Calculated properties

According to r2SCAN+rVV10, the (110) face of CaSb2F8 (space group No. 12) (F-terminated, with F and Sb beneath) has an energy of the lowest unoccupied surface state below the CBM of 0.20 eV and a half the trace of the surface stress tensor (tensile positive) of 0.1 N/m.

According to DFT (r2SCAN), the (010) face of BaNb2N4 (space group No. 9) (N-terminated, with Nb beneath) has an energy of the lowest unoccupied surface state below the CBM of 0.51 eV and a half the trace of the surface stress tensor (tensile positive) of 0.2 N/m.

At the DFT (r2SCAN) level, the (100) surface of LaCrSe3 (space group Pnma) (ending in Se over La) shows an energy of the lowest unoccupied surface state below the CBM of 0.14 eV and a half the trace of the surface stress tensor (tensile positive) of 0.8 N/m.

According to DFT (r2SCAN), the (150) face of TeSeO4 (space group No. 9) (Se-terminated, with O beneath) has an energy of the lowest unoccupied surface state below the CBM of 0.12 eV and a half the trace of the surface stress tensor (tensile positive) of 0.2 N/m.

At the DFT (r2SCAN) level, the (010) surface of Ca2SnO4 (space group Pbam) (ending in O over Ca) shows an energy of the lowest unoccupied surface state below the CBM of 0.13 eV and a half the trace of the surface stress tensor (tensile positive) of -0.6 N/m.

At the r2SCAN+rVV10 level, the (10-1) face of K3BS3 (space group No. 14) (K-terminated, with KS beneath) shows an energy of the lowest unoccupied surface state below the CBM of 0.34 eV and a half the trace of the surface stress tensor (tensile positive) of 0.1 N/m.

At the DFT (r2SCAN) level, the (100) face of ZnNbO3F (space group No. 12) (O-terminated, with Zn beneath) shows an energy of the lowest unoccupied surface state below the CBM of 0.13 eV and a half the trace of the surface stress tensor (tensile positive) of 1.4 N/m.

At the r2SCAN+rVV10 level, the (001) surface of C26H24MnN6O2S2 (space group P-1) (ending in half a plane of Mn over H, CN, N, C, C2H and HN) shows an energy of the lowest unoccupied surface state below the CBM of 0.21 eV and a half the trace of the surface stress tensor (tensile positive) of -0.1 N/m.

At the r2SCAN+U level, the (010) surface of K2Fe(SO4)2·6H2O (space group P21/c) (ending in O over H) shows an energy of the lowest unoccupied surface state below the CBM of 0.35 eV and a half the trace of the surface stress tensor (tensile positive) of 0.1 N/m.

At the DFT (r2SCAN) level, the (10-1) face of Ca4SiN4 (space group No. 14) (Si-terminated, with N beneath) shows an energy of the lowest unoccupied surface state below the CBM of 0.14 eV and a half the trace of the surface stress tensor (tensile positive) of -0.8 N/m.

At the DFT (r2SCAN) level, the (110) face of KNaGeO3 (space group No. 33) (Na-terminated, with KO beneath) shows an energy of the lowest unoccupied surface state below the CBM of 0.30 eV and a half the trace of the surface stress tensor (tensile positive) of 0.3 N/m.

According to DFT (r2SCAN), the (10-12) surface of MgBe2N2 (space group P-3m1) (ending in half a plane of Mg over Be) has an energy of the lowest unoccupied surface state below the CBM of 3.15 eV and a half the trace of the surface stress tensor (tensile positive) of 1.1 N/m.

At the DFT (r2SCAN) level, the (001) surface of Sr3Ta2O8 (space group C2/c) (ending in half a plane of Sr over O) shows an energy of the lowest unoccupied surface state below the CBM of 0.46 eV and a half the trace of the surface stress tensor (tensile positive) of 0.3 N/m.

At the DFT (r2SCAN) level, the (101) face of CaZnO2 (space group No. 62) (Zn-terminated, with O beneath) shows an energy of the lowest unoccupied surface state below the CBM of 0.23 eV and a half the trace of the surface stress tensor (tensile positive) of -0.4 N/m.

At the r2SCAN+U level, the (01-15) surface of delafossite CuFeO2 (space group R-3m) (ending in half a plane of Cu over O) shows an energy of the lowest unoccupied surface state below the CBM of 0.16 eV and a half the trace of the surface stress tensor (tensile positive) of 1.0 N/m.

According to DFT (r2SCAN), the (11-20) surface of Cu3NbSeS3 (space group R3m) (ending in half a plane of Cu2S2 over CuNbSeS) has an energy of the lowest unoccupied surface state below the CBM of 0.16 eV and a half the trace of the surface stress tensor (tensile positive) of 0.0 N/m.

According to r2SCAN+rVV10, the (101) face of Cs4PbO4 (space group No. 14) (terminated by 2 O, with O beneath) has an energy of the lowest unoccupied surface state below the CBM of 0.14 eV and a half the trace of the surface stress tensor (tensile positive) of -0.4 N/m.

At the DFT (r2SCAN) level, the (100) surface of Ca4O(PO4)2 (space group P21) (ending in Ca (out of CaO) over Ca, O (out of CaO), 2 O and O) shows an energy of the lowest unoccupied surface state below the CBM of 1.38 eV and a half the trace of the surface stress tensor (tensile positive) of 0.2 N/m.

At the r2SCAN+rVV10 level, the (010) face of Sb2SeS2 (space group No. 62) (Sb2SeS2-terminated, with Sb2SeS2 beneath) shows an energy of the lowest unoccupied surface state below the CBM of 0.19 eV and a half the trace of the surface stress tensor (tensile positive) of -0.1 N/m.

At the DFT (r2SCAN) level, the (001) face of La2BiCuS5 (space group No. 62) (Cu-terminated, with S beneath) shows an energy of the lowest unoccupied surface state below the CBM of 0.12 eV and a half the trace of the surface stress tensor (tensile positive) of 0.8 N/m.

According to DFT (r2SCAN), the (010) face of BiRhO3 (space group No. 62) (terminated by a half-occupied layer of BiO, with O beneath) has an energy of the lowest unoccupied surface state below the CBM of 0.54 eV and a half the trace of the surface stress tensor (tensile positive) of 1.9 N/m.

According to r2SCAN+rVV10, the (10-1) face of Ba2ZnAsN (space group No. 11) (As-terminated, with Ba beneath) has an energy of the lowest unoccupied surface state below the CBM of 0.16 eV and a half the trace of the surface stress tensor (tensile positive) of -0.1 N/m.

According to DFT (r2SCAN), the (101) face of BaHo2PdO5 (space group No. 127) (Ho-terminated, with O beneath) (remark: 4f levels left out) has an energy of the lowest unoccupied surface state below the CBM of 1.40 eV and a half the trace of the surface stress tensor (tensile positive) of 0.4 N/m.

According to r2SCAN+U, the (110) face of Ti2TaO6 (space group No. 102) (terminated by 3 O, with Ti4Ta2O6 beneath) has an energy of the lowest unoccupied surface state below the CBM of 0.12 eV and a half the trace of the surface stress tensor (tensile positive) of 1.4 N/m.